Calculated properties

At the OFR2 level, TaWS2Te2 (space group P3m1) (remark: doubtful: the average over energy may be far from the value at the Fermi level itself, and can even change the other way) shows a D(E) averaged from about 0.4 eV below to about 0.4 eV above EF of 0.490 states/eV per atom.
According to hybrid DFT (HSE06), a neutral Ni vacancy in Co7Ni2 (space group P-31m) (27-atom cell, Ni-rich) (remark: doubtful: it includes the strain energy of another functional's geometry) has a defect formation energy of 1.1 eV.